DFT results

crystal, symmetry, case, method, remark, work function [eV], experiment
monoclinic Nb6C5, C2/m, "(110) surface, 4.5 Å film", PBEsol, -, 2.9, -
titanium monosilicide, -, "(001)-oriented slab, about 10 Å thick, with C for the outermost Si", PBEsol, -, 3.2, -
L12 Cu3Pd(111) surface, -, 4.3 Å film, PW91, -, 4.9, -
nickel monosilicide(110) surface, Pmmn, 6.6 Å film, PBEsol, -, 4.9, NiSi (Pnma): work function = 4.82 eV
NbTaP2(100) surface, Imm2, 10.0 Å film, PBEsol, -, 4.1, -
CoFe2(010) surface, Fmmm, 6.0 Å film, PBEsol, -, 5.0, -
Bi2GaIn, -, "(001)-oriented slab, about 15 Å thick", PBEsol, -, 4.4, -
petříčekite (copper diselenide), -, "(100)-oriented surface, 15.0 Å film", rVV10, -, 5.1, -
WC-type tantalum nitride(11-20) surface, -, 4.4 Å film, optB86b-vdW, -, 4.4, "TaN (phase not stated): work function = 4.3 eV (film, approximate, gate metal)"
Sn2CuAu(10-10) surface, P-3m1, 3.7 Å film, PBE+D3, -, 4.3, -
cesium monosilicide(001) surface, Cmcm, 9.7 Å film, SCAN, -, 1.8, -
Ni2GeSi(110) surface, Pmm2, 11.4 Å film, PBE, -, 4.7, -
CdZn, P-6m2, "(11-20) surface, 5.8 Å film", PW91, -, 3.9, -
L12 trinickel aluminide(111) surface, -, 8.1 Å film, optB88-vdW, -, 4.7, -
tungsten diselenide, -, "niobium dopant on a tungsten site in a sheet, 6.25% Nb", LDA, -, 5.5, -
Ta2Nb2CN3, C2/m, "(010) surface, 6.0 Å film", PBEsol, -, 4.1, -
MoReS4, C2/m, "sheet, 1 layer", LDA, -, 4.7, -
magnesium silver antimonide(110) surface, F-43m, 4.6 Å film, PBEsol, -, 3.9, -
SnVS3Se, P21/m, "two-dimensional (2D) nanosheet, 1 layer", PBE, -, 5.7, -
NiPdFeMn(110) surface, P4mm, 5.7 Å film, PBEsol, -, 4.6, -
marcasite iron ditelluride(001) surface, Pnnm, 5.8 Å film, PBEsol, doubtful, 4.7, -
B2 RuAl(110) surface, -, 10.5 Å film, LDA, -, 5.0, -
L10 iron platinum(110) surface, P4/mmm, 5.7 Å film, PBE, -, 5.0, -
ε-hafnium dihydride(100) surface, -, 5.2 Å film, optB88-vdW, -, 2.8, -